Calculated properties

| crystal | symmetry | system | theory | remark | result |
|---|---|---|---|---|---|
| SrAgPb | P-62m | - | HSE12s | - | average DOS within approximately ±0.2 eV of the Fermi level 0.387 states/eV per atom |
| Zr₄HfN₅ | I4/mmm | -2.4% biaxial strain in the (001) plane | LAK | - | average DOS within approximately ±0.2 eV of the Fermi level 0.292 states/eV per atom |
| AlMo₄GeC₂ | P6̄m2 | - | DFT (PBEsol) | - | average DOS within approximately ±0.2 eV of the Fermi level 0.560 states/eV per atom; Voigt–Reuss–Hill shear modulus 107.3 GPa; Young's modulus (Voigt–Reuss–Hill average) 275.6 GPa; C11 328.2 GPa; C12 111.7 GPa; C13 173.1 GPa |
| Mo₂ZrHfN₄ | P3m1 | - | DFT-LDA | - | average DOS within approximately ±0.2 eV of the Fermi level 0.467 states/eV per atom |
| fluorite-type americium dioxide | - | - | r2SCAN meta-GGA | doubtful | average DOS within approximately ±0.2 eV of the Fermi level 0.715 states/eV per atom; average Fermi velocity 2.441 10⁵ m/s; spin polarisation in the vicinity of the Fermi level 100 % |
| CuAgNiCo | Pmm2 | - | r²SCAN+rVV10 | - | average DOS within approximately ±0.2 eV of the Fermi level 0.672 states/eV per atom; average Fermi velocity 4.021 10⁵ m/s; spin polarisation in the vicinity of the Fermi level -57.65 %; maximum atom-resolved spin moment 2.050 Bohr magnetons |
| AlZn₄Hf₅ | P4/mmm | - | HSE12s | - | average DOS within approximately ±0.2 eV of the Fermi level 0.341 states/eV per atom |
| MoVTi₃C₅ | Cm | - | r²SCAN+SOC | - | average DOS within approximately ±0.2 eV of the Fermi level 0.311 states/eV per atom |